- first intermediate in the wet HF/H3O⁺ etch of SiBN, cleaving the Si-N bond of the cluster model SiF3-NHBH2 in aqueous solution, 3 further explicit waters, etchant at 1 mol/L, its parts already together, associative path; at this point: adduct: ωB97M-V/SMD//B3LYP-D4 Wiberg bond order between the central Si and the leaving N 0.70, IAO charge on the central Si atom 2.02 e, IAO atomic charge on the departing N atom -0.96 e
- third intermediate in the aqueous cleavage of the Si-N bond of SiF3-NHSiF3 (a cluster model of silicon nitride) by water, 3 further explicit waters, in pure water, associative path; at this point: adduct: ωB97M-V/SMD//B3LYP-D4 Wiberg bond order between the central Si and the leaving N 0.37, IAO charge on the central Si atom 2.02 e, IAO atomic charge on the departing N atom -1.01 e, bond order (Wiberg) of the new Si–O linkage 0.74
- the first transition state in the aqueous cleavage of the Si-N bond of Si(NH2)(OH)2-NH2 (a cluster model of silicon nitride) by water (helped by NH3), 3 further explicit waters, etchant at 1 mol/L, associative path; at this point: Si-O forms and H transfer: ωB97M-V/SMD//B3LYP-D4 Wiberg bond order between the central Si and the leaving N 0.47, IAO charge on the central Si atom 1.79 e, IAO atomic charge on the departing N atom -0.77 e, WBI(Si–O, forming) 0.21
- first transition state in the aqueous cleavage of the Si-N bond of SiCl(OH)2-NHSiH3 (a cluster model of nitride with leftover Cl) by F⁻ with NH4⁺, 3 further explicit waters, etchant at 1 mol/L, its parts already together, associative path; at this point: Si-F forms: ωB97M-V/SMD//B3LYP-D4 Wiberg bond order between the central Si and the leaving N 0.79, IAO charge on the central Si atom 1.72 e, IAO atomic charge on the departing N atom -1.19 e, WBI(Si–F, forming) 0.13
- first transition structure in the reaction where H3PO4 cleaves the Si–N bond of Si(OH)3–NHSi(NH2)3 (a molecular model of silicon nitride) in water, 3 further explicit waters, etchant at 1 mol/L, associative path; at this point: Si-O forms: ωB97M-V/SMD//B3LYP-D4 Wiberg bond order between the central Si and the leaving N 0.54, IAO charge on the central Si atom 1.88 e, IAO atomic charge on the departing N atom -0.96 e, WBI(Si–O, forming) 0.25
- fourth transition structure for aqueous hydrolysis of Si-N in Si(NH2)3-N(CH3)SiH3, as a cluster model of SiCN, 3 further explicit waters, in pure water, associative path; at this point: H transfer: ωB97M-V/SMD//B3LYP-D4 Wiberg bond order between the central Si and the leaving N 0.51, IAO charge on the central Si atom 1.70 e, IAO atomic charge on the departing N atom -0.88 e
- first saddle point for aqueous F⁻ etching of the Si-N bond of Si(NH2)2(OH)-NHSiH3, modelling silicon nitride, 1 further explicit water, etchant at 1 mol/L, associative path; at this point: Si-F forms: ωB97M-V/SMD//B3LYP-D4 Wiberg bond order between the central Si and the leaving N 0.73, IAO charge on the central Si atom 1.77 e, IAO atomic charge on the departing N atom -1.19 e, WBI(Si–F, forming) 0.22
- the first transition state in the aqueous cleavage of the Si-N bond of Si(CH3)(OH)2-NHSiH3 (a cluster model of SiCN) by H3PO4 with H3O⁺, 3 further explicit waters, etchant at 1 mol/L, its parts already together, associative path; at this point: Si-O forms: ωB97M-V/SMD//B3LYP-D4 Wiberg bond order between the central Si and the leaving N 0.53, IAO charge on the central Si atom 1.77 e, IAO atomic charge on the departing N atom -0.93 e, WBI(Si–O, forming) 0.15
- first intermediate in the aqueous cleavage of the Si-N bond of Si(OSiH3)2(NH2)-NHSiH3 (a cluster model of silicon oxynitride) by two HF, 3 further explicit waters, etchant at 1 mol/L, its parts already together, associative path; at this point: adduct: ωB97M-V/SMD//B3LYP-D4 Wiberg bond order between the central Si and the leaving N 0.75, IAO charge on the central Si atom 1.84 e, IAO atomic charge on the departing N atom -1.17 e, bond order (Wiberg) of the new Si–F linkage 0.47
- first intermediate in the aqueous cleavage of the Si-N bond of Si(NH2)2(OH)-NH2 (a cluster model of silicon nitride) by two HF, 3 further explicit waters, etchant at 1 mol/L, its parts already together, associative path; at this point: adduct: ωB97M-V/SMD//B3LYP-D4 Wiberg bond order between the central Si and the leaving N 0.41, IAO charge on the central Si atom 1.83 e, IAO atomic charge on the departing N atom -0.77 e, bond order (Wiberg) of the new Si–F linkage 0.50
- fifth transition state in the aqueous cleavage of the Si-N bond of Si(NH2)F2-N(SiH3)2 (a cluster model of silicon nitride) by HF2⁻ with NH4⁺, 3 further explicit waters, etchant at 1 mol/L, its parts already together, associative path; at this point: Si-N breaks: ωB97M-V/SMD//B3LYP-D4 Wiberg bond order between the central Si and the leaving N 0.06, IAO charge on the central Si atom 2.04 e, IAO atomic charge on the departing N atom -1.18 e
- second intermediate in the aqueous cleavage of the Si-N bond of Si(OPO(OH)2)(OH)2-NHSiH3 (a cluster model of nitride in phosphoric acid) by HF with H3PO4, 3 further explicit waters, etchant at 1 mol/L, its parts already together, associative path; at this point: adduct: ωB97M-V/SMD//B3LYP-D4 Wiberg bond order between the central Si and the leaving N 0.42, IAO charge on the central Si atom 1.84 e, IAO atomic charge on the departing N atom -0.93 e, bond order (Wiberg) of the new Si–F linkage 0.52
- third saddle point along the reaction path for Si–N bond rupture by H3PO4 in water-solvated SiF3-NHBH2 (cluster model for SiBN), 3 further explicit waters, etchant at 1 mol/L, associative path; at this point: Si-N breaks: ωB97M-V/SMD//B3LYP-D4 Wiberg bond order between the central Si and the leaving N 0.21, IAO charge on the central Si atom 2.08 e, IAO atomic charge on the departing N atom -0.81 e
- third intermediate in the aqueous cleavage of the Si-N bond of SiF3-N(SiH3)2 (a cluster model of silicon nitride) by F⁻, 1 further explicit water, etchant at 1 mol/L, associative path; at this point: adduct: ωB97M-V/SMD//B3LYP-D4 Wiberg bond order between the central Si and the leaving N 0.34, IAO charge on the central Si atom 1.96 e, IAO atomic charge on the departing N atom -1.10 e, bond order (Wiberg) of the new Si–O linkage 0.61
- transition state of the first step of aqueous silicon–nitrogen bond cleavage by OH⁻ in the silicon nitride model compound SiF3–NHSiH3, 2 further explicit waters, etchant at 1 mol/L, associative path; at this point: Si-O forms and H transfer: ωB97M-V/SMD//B3LYP-D4 Wiberg bond order between the central Si and the leaving N 0.89, IAO charge on the central Si atom 2.04 e, IAO atomic charge on the departing N atom -1.24 e, WBI(Si–O, forming) 0.07
- first transition state in the aqueous cleavage of the Si-N bond of SiF2-NH in the ring SiF2NH(SiH2NH) (a cluster model of silicon nitride) by HF2⁻, 3 further explicit waters, etchant at 1 mol/L, associative path; at this point: Si-F forms: ωB97M-V/SMD//B3LYP-D4 Wiberg bond order between the central Si and the leaving N 0.76, IAO charge on the central Si atom 1.92 e, IAO atomic charge on the departing N atom -1.22 e, WBI(Si–F, forming) 0.11
- the second transition state in the aqueous cleavage of the Si-N bond of Si(NH2)(OH)2-NHSiH3 (a cluster model of silicon nitride) by HO2⁻ (keeping its O-O bond), 3 further explicit waters, etchant at 1 mol/L, associative path; at this point: H transfer: ωB97M-V/SMD//B3LYP-D4 Wiberg bond order between the central Si and the leaving N 0.48, IAO charge on the central Si atom 1.77 e, IAO atomic charge on the departing N atom -1.07 e
- wet-etch intermediate for aqueous cleavage of the Si-N bond in SiF3-N(SiH3)2, a cluster representing silicon nitride, by OH⁻, 2 further explicit waters, etchant at 1 mol/L, associative path; at this point: adduct: ωB97M-V/SMD//B3LYP-D4 Wiberg bond order between the central Si and the leaving N 0.70, IAO charge on the central Si atom 1.94 e, IAO atomic charge on the departing N atom -1.33 e, bond order (Wiberg) of the new Si–O linkage 0.75
- the fifth transition state in the aqueous cleavage of the Si-N bond of SiF2-NH in the ring SiF2NH(SiH2NH)2 (a cluster model of silicon nitride) by water (helped by H3PO4), 3 further explicit waters, etchant at 1 mol/L, associative path; at this point: Si-O breaks and 3 H transfers: ωB97M-V/SMD//B3LYP-D4 Wiberg bond order between the central Si and the leaving N 0.54, IAO charge on the central Si atom 1.91 e, IAO atomic charge on the departing N atom -0.95 e
- fourth transition state in the aqueous cleavage of the Si-N bond of Si(NH2)3-N(CH3)SiH3 (a cluster model of SiCN) by HF with H3O⁺, 3 further explicit waters, etchant at 1 mol/L, its parts already together, associative path; at this point: Si-F forms: ωB97M-V/SMD//B3LYP-D4 Wiberg bond order between the central Si and the leaving N 0.74, IAO charge on the central Si atom 1.75 e, IAO atomic charge on the departing N atom -1.03 e, WBI(Si–F, forming) 0.09
- intermediate in the aqueous cleavage of the Si-N bond of Si(NHSiH3)(OH)2-NHSiH3 (a cluster model of silicon nitride) by HF with H3PO4, 3 further explicit waters, etchant at 1 mol/L, its parts already together, associative path; at this point: adduct: ωB97M-V/SMD//B3LYP-D4 Wiberg bond order between the central Si and the leaving N 0.41, IAO charge on the central Si atom 1.84 e, IAO atomic charge on the departing N atom -0.94 e, bond order (Wiberg) of the new Si–F linkage 0.50
- first TS of aqueous acid hydrolysis involving H3O⁺ that cleaves the Si-N bond of the silicon nitride model cluster SiF3-NHSiH3, 6 further explicit waters, etchant at 1 mol/L, associative path; at this point: Si-O forms: ωB97M-V/SMD//B3LYP-D4 Wiberg bond order between the central Si and the leaving N 0.85, IAO charge on the central Si atom 2.01 e, IAO atomic charge on the departing N atom -1.20 e, WBI(Si–O, forming) 0.21
- the first transition state in the aqueous cleavage of the Si-N bond of Si(NHSiH3)2(NH2)-NHSiH3 (a cluster model of silicon nitride) by F⁻ with NH4⁺, 3 further explicit waters, etchant at 1 mol/L, its parts already together, associative path; at this point: Si-F forms: ωB97M-V/SMD//B3LYP-D4 Wiberg bond order between the central Si and the leaving N 0.81, IAO charge on the central Si atom 1.74 e, IAO atomic charge on the departing N atom -1.17 e, WBI(Si–F, forming) 0.19
- the first transition state in the aqueous cleavage of the Si-N bond of Si(NHSiH3)(NH2)2-NH2 (a cluster model of silicon nitride) by HO2⁻ (keeping its O-O bond), 3 further explicit waters, etchant at 1 mol/L, associative path; at this point: Si-O forms: ωB97M-V/SMD//B3LYP-D4 Wiberg bond order between the central Si and the leaving N 0.75, IAO charge on the central Si atom 1.71 e, IAO atomic charge on the departing N atom -1.02 e, WBI(Si–O, forming) 0.17
- fifth intermediate in the aqueous cleavage of the Si-N bond of Si(NHSiH3)(NH2)2-NH2 (a cluster model of silicon nitride) by two HF, 3 further explicit waters, etchant at 1 mol/L, its parts already together, associative path; at this point: adduct: ωB97M-V/SMD//B3LYP-D4 Wiberg bond order between the central Si and the leaving N 0.43, IAO charge on the central Si atom 1.75 e, IAO atomic charge on the departing N atom -0.74 e
- second intermediate in the aqueous cleavage of the Si-N bond of Si(OSiH3)(NH2)2-NHSiH3 (a cluster model of silicon oxynitride) by HO2⁻ (keeping its O-O bond), 3 further explicit waters, etchant at 1 mol/L, associative path; at this point: adduct: ωB97M-V/SMD//B3LYP-D4 Wiberg bond order between the central Si and the leaving N 0.36, IAO charge on the central Si atom 1.73 e, IAO atomic charge on the departing N atom -0.97 e
- first transition state in the aqueous cleavage of the Si-N bond of Si(OPO(OH)2)(OH)2-NHSiH3 (a cluster model of nitride in phosphoric acid) by H2PO4⁻, 3 further explicit waters, etchant at 1 mol/L, associative path; at this point: Si-O forms: ωB97M-V/SMD//B3LYP-D4 Wiberg bond order between the central Si and the leaving N 0.54, IAO charge on the central Si atom 1.89 e, IAO atomic charge on the departing N atom -0.96 e, WBI(Si–O, forming) 0.15
- third transition state in the aqueous cleavage of the Si-N bond of Si(NH2)(OH)2-N(SiH3)2 (a cluster model of silicon nitride) by H3PO4 with H3O⁺, 3 further explicit waters, etchant at 1 mol/L, its parts already together, associative path; at this point: Si-N breaks: ωB97M-V/SMD//B3LYP-D4 Wiberg bond order between the central Si and the leaving N 0.17, IAO charge on the central Si atom 1.91 e, IAO atomic charge on the departing N atom -1.14 e
- intermediate in the aqueous cleavage of the Si-N bond of Si(CH2SiH3)(OH)2-NHSiH3 (a cluster model of SiCN) by HF with H3PO4, 3 further explicit waters, etchant at 1 mol/L, its parts already together, associative path; at this point: adduct: ωB97M-V/SMD//B3LYP-D4 Wiberg bond order between the central Si and the leaving N 0.39, IAO charge on the central Si atom 1.79 e, IAO atomic charge on the departing N atom -0.94 e, bond order (Wiberg) of the new Si–F linkage 0.51
- the second transition state in the aqueous cleavage of the Si-N bond of Si(NH2)2(OH)-NHSiH3 (a cluster model of silicon nitride) by HF2⁻, 6 further explicit waters, etchant at 1 mol/L, associative path; at this point: 3 H transfers: ωB97M-V/SMD//B3LYP-D4 Wiberg bond order between the central Si and the leaving N 0.58, IAO charge on the central Si atom 1.81 e, IAO atomic charge on the departing N atom -1.07 e
- fourth transition state in the aqueous cleavage of the Si-N bond of Si(NH2)2-NH in the ring Si(NH2)2NH(SiH2NH) (a cluster model of silicon nitride) by water (helped by H3PO4), 3 further explicit waters, etchant at 1 mol/L, associative path; at this point: H transfer: ωB97M-V/SMD//B3LYP-D4 Wiberg bond order between the central Si and the leaving N 0.81, IAO charge on the central Si atom 1.75 e, IAO atomic charge on the departing N atom -1.18 e
- fifth intermediate in the aqueous cleavage of the Si-N bond of Si(NH2)2F-N(SiH3)2 (a cluster model of silicon nitride) by H3PO4 with H3O⁺, 3 further explicit waters, etchant at 1 mol/L, its parts already together, associative path; at this point: adduct: ωB97M-V/SMD//B3LYP-D4 Wiberg bond order between the central Si and the leaving N 0.46, IAO charge on the central Si atom 1.80 e, IAO atomic charge on the departing N atom -1.09 e